DFT results

crystal  space group  case  theory  remark  result  measured
O1-NiO<sub>2</sub>  -  -3% uniaxial strain along [0001]  mTASK  -  direction-averaged hole mass m<sub>h</sub> (harmonic mean) 3.056 m0  -
Mo<sub>2</sub>V<sub>2</sub>FeCoGa<sub>2</sub>  P-4m2  -  r2SCAN  doubtful: it includes the strain energy of another functional's geometry  formation energy from the elements 0.00 eV per atom  -
ordered SiS<sub>1.5</sub>Se<sub>0.5</sub>  P-1  P-1 order with 50% unlike pairs  r²SCAN+D4  doubtful: it includes the strain energy of another functional's geometry  formation energy from the elements -0.73 eV per atom  -
C6H4Se4  P21/c  -  M08-HX  -  calculated bandgap 4.35 eV  -
Mg2LaTaO6  R3  -  HSEsol  -  calculated E<sub>g</sub>^dir 5.865 eV  -
Ga<sub>2</sub>S<sub>3</sub> (gallium sulfide)  Cm  -  LMBJ  -  CBM effective mass 0.48 m0  -
Pb<sub>3</sub>O<sub>4</sub> (lead oxide)  Pbam  -0.5% uniaxial strain along [100]  HSE06  -  lattice constant a 7.110 Å; cell length b 9.951 Å; c 3.439 Å; crystal density 9.357 g cm⁻³; mean nearest-neighbour distance 2.205 Å; shortest bond length from O to its first coordination sphere 2.142 Å  unstrained Pb3O4 (P42/mbc): density 9.05 g/cm³ (powder)
intermetallic Fe<sub>3</sub>Rh<sub>2</sub>  P4/mmm  -  MACE-MPA-0 (machine-learned potential)  -  G<sub>H</sub> 73.83 GPa; aggregate Young's modulus Y (VRH) 197.1 GPa; C11 253.3 GPa; C12 154.7 GPa; C13 182.2 GPa; C33 249.6 GPa  -
InSc4N5  I4/m  -  PBE0  -  calculated bandgap 2.67 eV  -
CrH<sub>3</sub> (chromium hydride)  Pm-3m  -  PBEsol  doubtful: differences from other cells or methods may come from unequal k-meshes, smearings or other settings  largest atomic spin magnetic moment 1.585 Bohr magnetons  -
Zr<sub>2</sub>V<sub>4</sub>Mo<sub>2</sub>Si<sub>3</sub>Ge  C2  -  PET-OMAD-S (machine-learned potential)  -  formation energy from the elements -0.42 eV per atom  -
La2YO2  I4/mmm  +1.2% uniaxial strain along [100]  PBEsol  -  electronic density of states near the Fermi level (within about 0.2 eV) 1.504 states/eV per atom; ΔE vs. the undeformed cell 1.035 meV atom⁻¹; uniaxial normal stress (compression negative) 0.823 GPa  -
Mn<sub>2</sub>B<sub>2</sub>Ge  Cmmm  -  r2SCAN  doubtful: it includes the strain energy of another functional's geometry  formation energy from the elements 0.03 eV per atom  -
Sr2Ca2Sb2S  I4/mmm  +4.5% shear strain between [001] and [110]  GLLB-SC  -  CBM effective mass 0.32 m0  -
C<sub>18</sub>H<sub>4</sub>F<sub>4</sub>N<sub>4</sub>S<sub>4</sub>  P-1  at 3 GPa  LDA  -  calculated bandgap 0.91 eV  -
BaLa<sub>2</sub>MgS<sub>5</sub> (barium lanthanum magnesium sulfide)  I4/mcm  -1% uniaxial strain along [110]  r2SCAN  -  volume 24.8 Å3/atom  -
Hf<sub>2</sub>Zr<sub>3</sub>N<sub>4</sub> (hafnium zirconium nitride)  P-3m1  +3% biaxial strain in the (0001) plane, other dimensions held  SevenNet-l3i5 (machine-learned potential)  -  ΔE vs. the undeformed cell 38.10 meV atom⁻¹; mean in-plane stress σ<sub>∥</sub> (positive = tensile) 14.23 GPa  -
V<sub>2</sub>CrS<sub>4</sub>Se<sub>2</sub>  P3m1  +2.25% biaxial strain in the (0001) plane, other dimensions held  r²SCAN-L  -  calculated bandgap 0.00 eV  -
K<sub>3</sub>MoSe<sub>4</sub> (potassium molybdenum selenide)  I-43m  -  r2SCAN  -  crystal density 3.456 g cm⁻³; mean nearest-neighbour distance 2.708 Å; lattice constant a 7.981 Å; mean first-shell distance ⟨R⟩ for the Se site 2.377 Å  -
intermetallic ScPdSn  P-62m  -  PBEsol  -  volume 18.9 Å3/atom  -
Mg<sub>2</sub>BeCd<sub>3</sub>Te<sub>6</sub> (magnesium beryllium cadmium telluride)  P3m1  -0.5% biaxial strain in the (0001) plane  mBJ  -  CBM effective mass 0.20 m0  -
intermetallic Zr<sub>6</sub>SnBi<sub>2</sub>  P-62m  -  PBEsol  -  formation energy from the elements -0.44 eV per atom  -
BaSr<sub>2</sub>FeO<sub>5</sub> (barium strontium iron oxide)  Immm  spins ferromagnetic  PBEsol  -  formation energy from the elements -2.41 eV per atom  -
CaInVF<sub>6</sub> (calcium indium vanadium fluoride)  P312  +2% uniaxial strain along [0001], other dimensions held  BLYP  -  magnetization M 0.22 μ_B/atom  -